Relaxed structures from a DFT study of these cases:
- Pt on Si's site with added H near the interface of SiO2 on Si(001)
- Pt on Si's site near the interface of SiO2 on Si(001)

They can include metastable forms and reference structures, such as a clean host or a free molecule. Learned potentials proposed many of the starting structures, and made any amorphous part.

A periodic cell (H7O86PtSi165, charge +1), relaxed in HSE06:
259
Lattice="12.1738 0 0 0 12.1738 0 -0.3008 0.1299 29.8115" pbc="T T T"
O 0.986 8.319 0.038
O 5.997 6.069 0.138
Si 9.386 11.25 0.128
O 3.84 1.362 0.26
Si 2.48 8.944 0.421
O 10.446 10.101 0.513
Si 2.287 0.911 0.567
Si 4.506 5.548 0.649
Si 5.318 1.902 0.724
Si 7.484 6.613 0.696
Si 11.743 7.673 0.652
Si 7.145 10.557 0.653
Si 11.927 3.899 0.768
Si 9.581 3.283 0.926
O 9.883 0.312 1.026
Si 2.345 10.97 1.706
Si 3.539 7.332 1.839
Si 10.928 9.426 1.944
Si 6.138 0.062 1.952
Si 1.137 2.421 1.973
Si 12.12 5.864 2.005
Si 7.226 8.583 1.957
Si 4.842 3.727 2.08
Si 8.434 4.963 2.062
Si 9.678 1.388 2.239
Si 0.538 10.402 3.183
Si 4.197 11.543 3.165
Si 2.942 3.129 3.329
Si 1.787 6.629 3.273
Si 5.345 7.999 3.257
Si 6.661 4.272 3.427
Si 10.269 5.547 3.405
Si 9.061 9.084 3.352
Si 7.826 0.675 3.457
Si 11.605 1.764 3.462
Si 3.566 1.206 4.57
Si 1.147 8.535 4.556
Si 4.774 9.789 4.648
Si 10.899 3.663 4.695
Si 2.384 4.904 4.733
Si 6.011 6.167 4.654
Si 8.462 10.951 4.69
Si -0.032 12.091 4.736
Si 7.222 2.468 4.804
Si 9.671 7.334 4.776
Si 1.798 0.592 6.021
Si 5.347 1.814 6.03
Si 0.538 4.291 6.05
Si 4.221 5.512 6.047
Si 11.542 7.96 6.028
Si 2.949 9.139 5.983
Si 6.617 10.356 6.028
Si 9.092 3.057 6.08
Si 7.82 6.724 6.069
Si 10.28 11.546 6.063
Si 9.687 1.221 7.409
Si 1.154 2.435 7.363
Si 4.794 3.656 7.383
Si 8.457 4.886 7.407
Si -0.056 6.122 7.391
Si 3.586 7.336 7.382
Si 7.228 8.545 7.422
Si 10.895 9.741 7.426
Si 2.373 10.95 7.384
Si 5.998 12.178 7.394
Si 7.838 0.629 8.738
Si 2.968 3.044 8.726
Si 6.633 4.245 8.74
Si 1.769 6.705 8.744
Si 11.514 1.851 8.754
Si 10.291 5.511 8.751
Si 5.407 7.922 8.767
Si 9.067 9.132 8.788
Si 0.543 10.387 8.755
Si 4.177 11.548 8.758
Si 3.565 1.222 10.094
Si 7.254 2.449 10.118
Si 10.915 3.695 10.115
Si 2.392 4.865 10.086
Si 6.038 6.069 10.095
Si 9.654 7.281 10.148
Si 1.138 8.535 10.076
Si 4.79 9.734 10.127
Si 8.438 10.986 10.101
Si -0.07 12.213 10.118
Si 5.403 1.823 11.431
Si 4.23 5.425 11.443
Si 10.253 11.629 11.45
Si 1.747 0.632 11.485
Si 9.085 3.106 11.475
Si 0.608 4.266 11.482
Si 7.828 6.665 11.517
Si 11.514 7.93 11.461
Si 2.94 9.089 11.455
Si 6.608 10.383 11.46
Si 10.782 9.751 12.747
Si 9.681 1.295 12.826
Si 4.84 3.618 12.827
Si 0.04 6.104 12.818
Si 3.527 7.192 12.783
Si 7.154 8.531 12.779
Si 2.318 10.92 12.775
Si 5.984 12.209 12.816
Si 1.187 2.457 12.897
Si 8.483 4.871 12.929
Si 7.807 0.758 14.14
Si 8.951 9.191 14.121
Si 0.435 10.33 14.059
Si 4.115 11.57 14.12
Si 11.489 1.893 14.228
Si 10.41 5.549 14.223
Si 5.317 7.949 14.151
Si 3.049 3.064 14.253
Si 6.595 4.219 14.278
Pt 1.742 6.963 14.275
Si 8.326 11.075 15.404
Si 2.456 5.012 15.473
Si 5.974 6.161 15.471
H 0.513 7.129 15.498
Si 9.723 7.441 15.466
Si 4.732 9.779 15.517
Si -0.15 12.123 15.454
Si 3.57 1.135 15.611
Si 10.918 3.717 15.649
Si 7.137 2.383 15.746
Si 0.856 8.72 15.762
Si 7.931 6.598 16.645
Si 6.401 10.923 16.748
Si 1.757 0.134 16.791
Si 10.169 11.502 16.758
Si 8.87 3.557 16.885
Si 0.669 4.404 16.905
Si 2.835 9.383 16.86
Si 5.509 1.042 16.992
Si 4.257 5.637 16.954
O 8.27 5.066 17.097
Si 11.073 8.606 17.065
O 2.331 10.863 17.32
O 10.475 10.053 17.473
H 4.587 4.331 17.599
O 0.344 5.836 17.606
H 9.914 0.34 17.813
O 7.833 7.635 17.895
O 1.156 3.426 18.116
O 6.855 10.157 18.134
O 1.241 0.836 18.159
O 3.067 8.447 18.183
O 9.191 3.111 18.422
O 11.248 7.873 18.499
Si 4.139 7.311 18.662
Si 7.021 8.69 18.803
Si 11.653 6.359 18.869
O 5.535 8.074 18.948
Si 1.601 2.152 19.012
O 10.327 5.464 18.967
Si 4.601 1.324 19.215
O 3.208 2.192 19.227
Si 9.634 4.15 19.596
O 4.294 12.01 19.812
O 3.718 6.71 20.125
O 5.643 2.093 20.18
O 0.372 6.307 20.186
O 7.833 8.849 20.178
O 0.774 2.051 20.395
O 8.376 4.644 20.441
O 10.737 3.422 20.476
H 2.115 11.004 20.629
O 6.066 5.734 20.807
O 10.601 0.884 21.121
O 8.012 1.471 21.1
H 2.396 7.948 21.071
O 8.727 11.154 21.127
Si 3.448 11.393 21.083
Si 11.533 2.219 21.164
Si 4.698 6.358 21.398
Si 6.554 2.013 21.517
Si 7.251 4.919 21.54
Si 8.123 9.709 21.522
Si 9.13 0.444 21.657
Si 0.523 6.95 21.661
O 1.677 8.073 21.694
O 4.206 10.112 21.709
O 6.702 3.509 22.106
O 11.307 7.642 22.066
O 3.346 0.366 22.219
O 5.036 7.708 22.197
O 3.998 5.239 22.317
O 6.72 9.814 22.298
O 9.192 9.028 22.497
O 5.86 1.067 22.639
O 0.814 5.701 22.639
Si 5.237 9.261 22.601
O 11.777 2.671 22.693
O 7.759 5.811 22.787
Si 4.34 1.139 23.225
O 3.912 2.688 23.179
O 9.968 4.578 23.204
Si 10.374 8.235 23.227
O 9.064 0.524 23.27
Si 3.882 4.234 23.583
Si 11.007 3.518 23.84
Si 8.948 5.641 23.873
O 9.709 7.041 24.099
Si 1.091 5.313 24.173
O 11.266 9.143 24.229
O 5.011 9.419 24.201
O 2.463 4.499 24.286
O 11.323 0.248 24.48
Si 9.871 0.934 24.6
O 4.252 0.456 24.695
O 10.115 2.522 24.738
O -0.082 4.331 24.714
O 5.05 4.527 24.667
O 1.163 6.664 25.034
O 1.712 11.993 24.983
O 4.816 7.055 25.16
O 8.405 5.099 25.284
Si 5.447 8.507 25.472
O 7.07 8.499 25.635
Si 0.238 12.151 25.627
Si 11.186 9.367 25.841
Si 3.099 12.277 25.779
O 9.084 0.448 25.901
Si 4.956 5.613 25.863
O 9.6 9.409 26.125
O -0.235 10.739 26.299
Si 1.138 7.369 26.483
O 2.273 8.518 26.521
O 0.334 1.299 26.6
O 11.883 8.126 26.631
Si 8.086 9.263 26.645
O 6.291 5.727 26.75
O 3.318 11.005 26.745
O 2.927 1.391 26.751
Si 7.762 5.068 26.757
O 3.693 5.224 26.771
O 7.483 10.755 26.835
O 4.824 8.984 26.891
O 7.475 3.553 27.216
Si 8.308 12.097 27.195
Si 3.33 9.481 27.27
Si 1.577 1.92 27.48
O 1.765 3.54 27.641
O 1.407 6.197 27.589
O 7.308 1.037 27.774
Si 2.496 4.997 27.819
O 8.735 5.88 27.771
O 8.179 8.472 28.05
Si 7.309 2.511 28.428
O 9.347 11.725 28.377
Si 8.751 7.15 28.805
O 1.302 1.208 28.912
O 3.026 9.384 28.86
H -0.15 4.261 29.17
H 6.047 10.47 29.23
O 5.919 2.583 29.272
O 3.184 5.163 29.28
O 10.276 7.415 29.349
O 8.576 2.808 29.378

A periodic cell (H7O86PtSi165, net moment 1 μB), relaxed in HSE06:
259
Lattice="12.1738 0 0 0 12.1738 0 -0.3008 0.1299 29.8115" pbc="T T T"
O 0.98 8.333 0.038
O 5.993 6.084 0.137
Si 9.381 11.264 0.134
O 3.834 1.379 0.254
Si 2.474 8.956 0.425
O 10.444 10.117 0.516
Si 2.283 0.925 0.57
Si 5.312 1.919 0.724
Si 4.503 5.562 0.654
Si 7.479 6.627 0.702
Si 11.737 7.687 0.658
Si 7.14 10.572 0.658
Si 11.923 3.915 0.769
Si 9.577 3.299 0.929
O 9.879 0.332 1.022
Si 2.34 10.984 1.707
Si 3.534 7.346 1.842
Si 10.925 9.441 1.949
Si 6.132 0.079 1.952
Si 1.134 2.438 1.972
Si 12.116 5.879 2.008
Si 7.222 8.598 1.961
Si 4.839 3.742 2.083
Si 8.43 4.979 2.066
Si 9.674 1.404 2.24
Si 0.534 10.418 3.187
Si 4.19 11.561 3.165
Si 2.938 3.148 3.33
Si 1.782 6.646 3.277
Si 5.34 8.015 3.26
Si 6.658 4.289 3.429
Si 10.265 5.564 3.409
Si 9.057 9.101 3.356
Si 7.821 0.693 3.456
Si 11.601 1.782 3.462
Si 3.561 1.225 4.571
Si 1.143 8.552 4.56
Si 4.766 9.809 4.646
Si 10.895 3.679 4.699
Si 2.381 4.921 4.736
Si 6.007 6.183 4.657
Si 8.457 10.97 4.691
Si -0.036 12.111 4.737
Si 7.22 2.486 4.804
Si 9.668 7.351 4.78
Si 1.794 0.613 6.021
Si 5.344 1.836 6.028
Si 11.539 7.978 6.033
Si 2.945 9.159 5.987
Si 6.607 10.377 6.024
Si 9.087 3.074 6.083
Si 0.534 4.309 6.054
Si 4.217 5.531 6.051
Si 7.816 6.74 6.072
Si 10.275 11.567 6.064
Si 9.686 1.241 7.416
Si 1.152 2.454 7.367
Si 4.79 3.674 7.387
Si 8.454 4.901 7.411
Si -0.06 6.139 7.396
Si 3.581 7.354 7.386
Si 7.214 8.567 7.414
Si 10.89 9.764 7.426
Si 2.37 10.974 7.383
Si 5.995 12.202 7.389
Si 7.832 0.648 8.74
Si 2.964 3.065 8.732
Si 6.628 4.263 8.744
Si 1.765 6.725 8.748
Si 11.512 1.877 8.761
Si 10.286 5.529 8.754
Si 5.402 7.94 8.77
Si 9.049 9.156 8.773
Si 0.541 10.411 8.754
Si 4.18 11.574 8.753
Si -0.067 0.063 10.123
Si 3.564 1.241 10.098
Si 7.251 2.467 10.123
Si 10.926 3.721 10.129
Si 2.391 4.885 10.094
Si 6.027 6.083 10.104
Si 9.635 7.312 10.127
Si 1.133 8.562 10.072
Si 4.783 9.761 10.117
Si 8.432 11.004 10.1
Si 5.401 1.841 11.441
Si 11.483 7.954 11.426
Si 2.951 9.098 11.439
Si 10.251 11.649 11.447
Si 1.749 0.657 11.497
Si 9.086 3.124 11.474
Si 0.608 4.318 11.503
Si 4.221 5.448 11.459
Si 7.826 6.679 11.51
Si 6.605 10.391 11.459
Si 10.784 9.771 12.736
Si 9.686 1.313 12.825
Si 4.83 3.629 12.844
Si 0.059 6.204 12.804
Si 3.475 7.216 12.778
Si 7.142 8.533 12.783
Si 2.314 10.924 12.766
Si 5.986 12.217 12.817
Si 1.203 2.494 12.908
Si 8.496 4.889 12.929
Si 7.815 0.761 14.141
Si 5.297 7.927 14.137
Si 8.953 9.197 14.106
Si 0.434 10.339 14.063
Si 4.122 11.543 14.114
Si 11.498 1.918 14.223
Si 10.435 5.579 14.195
Si 3.067 3.04 14.3
Si 6.606 4.226 14.274
Pt 1.76 6.857 14.326
Si 8.336 11.073 15.402
Si -0.141 12.145 15.438
Si 5.976 6.156 15.476
Si 9.732 7.45 15.452
Si 4.74 9.755 15.51
Si 3.581 1.093 15.609
Si 10.951 3.75 15.633
Si 2.538 4.941 15.591
H 0.616 6.978 15.593
Si 7.153 2.391 15.745
Si 0.88 8.658 15.667
Si 7.941 6.604 16.628
Si 6.408 10.912 16.739
Si 10.195 11.491 16.742
Si 1.765 0.093 16.793
Si 2.822 9.331 16.817
Si 8.901 3.573 16.866
Si 0.715 4.354 16.937
Si 5.522 1.032 16.983
Si 4.343 5.545 17.03
Si 11.133 8.592 17.017
O 8.297 5.079 17.096
O 2.308 10.803 17.298
O 10.54 10.042 17.436
O 0.374 5.782 17.646
H 4.854 4.338 17.749
H 9.928 0.307 17.818
O 7.828 7.627 17.893
O 3.073 8.388 18.138
O 6.865 10.155 18.133
O 1.272 0.766 18.188
O 1.075 3.354 18.18
O 9.225 3.123 18.407
O 11.287 7.862 18.46
Si 4.159 7.282 18.651
Si 7.021 8.685 18.797
Si 11.676 6.356 18.87
Si 1.594 2.092 19.036
O 10.338 5.483 19.014
O 5.533 8.084 18.968
Si 4.605 1.317 19.203
O 3.204 2.172 19.239
Si 9.656 4.146 19.595
O 4.311 12.003 19.816
O 3.725 6.713 20.133
O 5.637 2.092 20.182
O 0.39 6.332 20.196
O 7.836 8.844 20.178
O 0.783 1.976 20.433
O 10.756 3.401 20.473
O 8.39 4.61 20.452
H 2.124 10.997 20.623
O 6.079 5.733 20.809
O 10.592 0.87 21.143
O 8.005 1.47 21.108
H 2.41 7.947 21.08
O 8.716 11.152 21.135
Si 3.457 11.387 21.076
Si 11.537 2.195 21.172
Si 4.707 6.356 21.394
Si 6.546 2.014 21.515
Si 7.26 4.91 21.537
Si 8.121 9.701 21.518
Si 9.117 0.439 21.666
Si 0.538 6.958 21.67
O 1.712 8.059 21.73
O 4.209 10.106 21.712
O 6.696 3.508 22.112
O 11.328 7.664 22.078
O 3.345 0.356 22.22
O 5.045 7.698 22.211
O 4.01 5.233 22.316
O 6.723 9.803 22.307
O 9.194 9.027 22.496
O 5.855 1.07 22.644
O 0.803 5.699 22.647
Si 5.239 9.253 22.601
O 11.777 2.66 22.702
O 7.77 5.805 22.785
Si 4.335 1.136 23.222
O 3.902 2.685 23.187
O 9.98 4.581 23.211
Si 10.379 8.242 23.229
O 9.048 0.52 23.281
Si 3.885 4.234 23.582
Si 11.012 3.513 23.843
Si 8.956 5.644 23.872
O 9.717 7.043 24.098
Si 1.09 5.312 24.177
O 11.26 9.156 24.239
O 5.007 9.42 24.202
O 2.468 4.51 24.289
O 11.313 0.247 24.488
Si 9.861 0.936 24.603
O 4.245 0.456 24.696
O 10.11 2.524 24.741
O -0.074 4.321 24.722
O 5.051 4.524 24.672
O 1.152 6.664 25.04
O 1.703 11.997 24.986
O 4.814 7.056 25.163
O 8.411 5.109 25.286
Si 5.443 8.51 25.473
O 7.066 8.505 25.64
Si 0.23 12.157 25.633
Si 11.181 9.374 25.849
Si 3.093 12.28 25.778
O 9.077 0.456 25.909
Si 4.955 5.613 25.865
O 9.595 9.417 26.135
O -0.24 10.746 26.31
Si 1.132 7.373 26.486
O 2.269 8.522 26.52
O 0.33 1.307 26.601
O 11.879 8.132 26.637
O 6.291 5.73 26.749
Si 8.079 9.272 26.651
O 3.311 11.008 26.744
O 2.921 1.395 26.75
Si 7.764 5.076 26.758
O 3.693 5.228 26.774
O 7.476 10.763 26.838
O 4.819 8.987 26.891
O 7.478 3.559 27.214
Si 8.301 12.105 27.201
Si 3.325 9.485 27.271
Si 1.573 1.926 27.482
O 1.765 3.546 27.642
O 1.406 6.203 27.592
O 7.301 1.047 27.78
Si 2.496 5.003 27.823
O 8.733 5.891 27.774
O 8.17 8.48 28.054
Si 7.305 2.523 28.431
O 9.34 11.732 28.38
Si 8.746 7.16 28.812
O 1.297 1.215 28.912
O 3.019 9.39 28.859
H -0.157 4.279 29.17
H 6.049 10.485 29.231
O 5.912 2.599 29.268
O 3.182 5.172 29.282
O 8.571 2.822 29.38
O 10.272 7.43 29.35

A periodic cell (H7O86PtSi165, charge -1), relaxed in HSE06:
259
Lattice="12.1738 0 0 0 12.1738 0 -0.3008 0.1299 29.8115" pbc="T T T"
O 0.966 8.332 0.034
O 5.978 6.083 0.131
Si 9.364 11.264 0.134
O 3.821 1.379 0.249
Si 2.46 8.957 0.422
O 10.429 10.12 0.519
Si 2.269 0.925 0.57
Si 5.3 1.917 0.723
Si 4.488 5.562 0.652
Si 7.464 6.625 0.703
Si 11.724 7.688 0.661
Si 7.125 10.57 0.659
Si 11.907 3.915 0.774
Si 9.561 3.3 0.934
O 9.857 0.338 1.014
Si 2.325 10.983 1.707
Si 3.518 7.345 1.84
Si 6.117 0.078 1.954
Si 1.118 2.435 1.976
Si 12.098 5.879 2.013
Si 7.206 8.595 1.962
Si 10.91 9.441 1.953
Si 4.823 3.741 2.08
Si 8.412 4.977 2.07
Si 9.657 1.402 2.243
Si 0.52 10.415 3.191
Si 4.175 11.559 3.168
Si 2.923 3.145 3.333
Si 1.767 6.645 3.28
Si 5.324 8.011 3.261
Si 6.638 4.284 3.434
Si 10.246 5.561 3.417
Si 9.041 9.095 3.359
Si 7.805 0.687 3.461
Si 11.583 1.777 3.466
Si 3.545 1.221 4.576
Si 1.125 8.548 4.566
Si 4.747 9.803 4.65
Si 10.874 3.675 4.706
Si 2.363 4.919 4.74
Si 5.988 6.18 4.661
Si 8.438 10.961 4.696
Si 12.122 12.106 4.742
Si 7.198 2.478 4.811
Si 9.648 7.347 4.79
Si 1.779 0.608 6.027
Si 5.324 1.825 6.041
Si 11.521 7.973 6.041
Si 2.928 9.153 5.995
Si 6.586 10.368 6.032
Si 9.063 3.07 6.091
Si 0.516 4.305 6.059
Si 4.199 5.528 6.057
Si 7.792 6.737 6.082
Si 10.258 11.556 6.066
Si 9.666 1.228 7.414
Si 1.136 2.45 7.372
Si 4.772 3.671 7.393
Si 8.428 4.899 7.423
Si 12.096 6.133 7.406
Si 3.56 7.349 7.398
Si 7.187 8.562 7.429
Si 10.872 9.758 7.436
Si 2.351 10.967 7.392
Si 5.968 12.185 7.407
Si 7.814 0.637 8.743
Si 2.949 3.066 8.738
Si 11.49 1.866 8.756
Si 6.6 4.263 8.763
Si 10.262 5.524 8.762
Si 1.746 6.719 8.763
Si 5.375 7.93 8.794
Si 9.027 9.148 8.78
Si 0.525 10.403 8.765
Si 4.154 11.548 8.781
Si -0.084 0.06 10.125
Si 3.55 1.239 10.098
Si 7.241 2.458 10.124
Si 10.913 3.707 10.121
Si 2.365 4.876 10.11
Si 5.987 6.076 10.139
Si 9.614 7.312 10.137
Si 1.101 8.552 10.089
Si 8.409 10.995 10.11
Si 4.735 9.727 10.168
Si 5.396 1.827 11.438
Si 11.453 7.936 11.442
Si 1.736 0.664 11.495
Si 9.076 3.12 11.473
Si 0.563 4.333 11.501
Si 4.17 5.455 11.509
Si 7.806 6.672 11.52
Si 2.892 9.048 11.509
Si 6.582 10.374 11.472
Si 10.235 11.643 11.452
Si 10.792 9.779 12.744
Si 9.687 1.317 12.828
Si 4.839 3.615 12.84
Si 0.13 6.238 12.816
Si 7.119 8.52 12.802
Si 2.289 10.936 12.769
Si 5.977 12.208 12.826
Si 1.2 2.511 12.898
Si 8.511 4.89 12.936
Si 3.396 7.171 12.909
Si 7.818 0.757 14.14
Si 8.948 9.198 14.095
Si 0.421 10.395 14.088
Si 4.119 11.504 14.114
Si 11.502 1.947 14.225
Si 10.467 5.607 14.176
Si 5.271 7.912 14.164
Si 3.098 2.965 14.288
Si 6.615 4.228 14.271
Pt 1.736 6.707 14.489
Si 9.735 7.455 15.435
Si 8.343 11.068 15.4
Si -0.135 12.191 15.438
Si 5.981 6.146 15.492
Si 4.71 9.739 15.539
Si 3.592 1.055 15.599
Si 10.97 3.783 15.618
Si 2.679 4.842 15.602
Si 0.946 8.672 15.561
Si 7.167 2.394 15.741
H 2.442 6.92 15.938
Si 7.954 6.609 16.619
Si 6.406 10.905 16.722
Si 10.217 11.484 16.726
Si 1.771 0.112 16.811
Si 2.746 9.398 16.831
Si 8.925 3.585 16.854
Si 0.761 4.371 16.904
Si 11.206 8.577 16.92
Si 5.535 1.026 16.967
O 8.315 5.086 17.101
Si 4.409 5.473 17.093
O 10.614 10.029 17.367
O 2.381 10.888 17.412
O 0.436 5.811 17.593
H 9.926 0.254 17.838
H 5.05 4.376 17.878
O 7.823 7.622 17.896
O 3.043 8.39 18.119
O 6.876 10.161 18.125
O 1.231 0.829 18.172
O 1.097 3.414 18.196
O 9.25 3.136 18.402
O 11.341 7.876 18.392
Si 4.141 7.296 18.621
Si 11.727 6.378 18.81
Si 7.011 8.689 18.78
O 5.516 8.104 18.948
Si 1.595 2.132 19.028
O 10.397 5.488 18.972
Si 4.614 1.324 19.181
O 3.207 2.171 19.235
Si 9.683 4.177 19.569
O 4.338 12.017 19.825
O 3.723 6.74 20.125
O 5.639 2.11 20.167
O 0.414 6.361 20.161
O 7.814 8.85 20.175
O 0.789 2.014 20.434
O 8.418 4.672 20.422
O 10.749 3.429 20.49
H 2.134 11.017 20.612
O 6.087 5.756 20.791
O 10.598 0.887 21.133
O 8.005 1.466 21.089
H 2.41 7.967 21.068
O 8.733 11.152 21.14
Si 3.467 11.402 21.066
Si 11.539 2.217 21.164
Si 4.712 6.378 21.37
Si 6.552 2.031 21.492
Si 7.278 4.937 21.505
Si 8.116 9.705 21.508
Si 0.542 6.969 21.64
Si 9.124 0.449 21.652
O 1.722 8.063 21.733
O 4.207 10.119 21.715
O 6.726 3.527 22.076
O 11.332 7.672 22.058
O 3.35 0.366 22.218
O 5.057 7.711 22.206
O 4.021 5.25 22.297
O 6.726 9.825 22.311
O 9.183 9.016 22.485
O 5.861 1.101 22.637
O 0.791 5.706 22.622
Si 5.242 9.266 22.595
O 11.776 2.661 22.704
O 7.774 5.819 22.771
Si 4.339 1.155 23.211
O 3.899 2.702 23.175
O 9.97 4.573 23.213
Si 10.379 8.24 23.209
O 9.052 0.546 23.27
Si 3.887 4.254 23.56
Si 11.014 3.517 23.842
Si 8.952 5.647 23.862
O 9.729 7.039 24.088
Si 1.087 5.328 24.151
O 11.251 9.161 24.224
O 5.006 9.428 24.199
O 2.47 4.534 24.265
O 11.312 0.247 24.479
Si 9.863 0.944 24.597
O 4.245 0.477 24.689
O -0.071 4.336 24.709
O 5.049 4.536 24.658
O 10.124 2.529 24.755
O 1.151 6.679 25.016
O 1.703 12.002 24.977
O 4.8 7.064 25.164
O 8.4 5.121 25.279
Si 5.436 8.516 25.469
O 7.058 8.505 25.639
Si 0.229 12.156 25.622
Si 3.093 0.115 25.767
Si 11.174 9.375 25.834
O 9.079 0.455 25.901
Si 4.947 5.618 25.856
O 9.59 9.416 26.129
O -0.242 10.744 26.296
Si 1.129 7.378 26.467
O 2.263 8.53 26.509
O 0.325 1.304 26.595
O 11.873 8.132 26.621
Si 8.074 9.274 26.647
O 2.915 1.399 26.747
O 6.281 5.736 26.742
O 3.31 11.015 26.733
Si 7.755 5.083 26.752
O 3.687 5.219 26.764
O 7.472 10.767 26.827
O 4.811 8.993 26.889
O 7.467 3.567 27.211
Si 8.298 12.108 27.194
Si 3.316 9.492 27.265
Si 1.566 1.925 27.48
O 1.755 3.547 27.635
O 1.401 6.204 27.569
O 7.3 1.054 27.766
Si 2.488 5.004 27.812
O 8.721 5.898 27.768
O 8.163 8.485 28.052
Si 7.296 2.527 28.427
O 9.329 11.73 28.378
Si 8.733 7.163 28.814
O 1.287 1.216 28.908
O 3.002 9.397 28.851
H -0.174 4.279 29.174
H 6.037 10.485 29.229
O 5.901 2.592 29.262
O 3.17 5.178 29.272
O 10.259 7.433 29.349
O 8.559 2.828 29.378
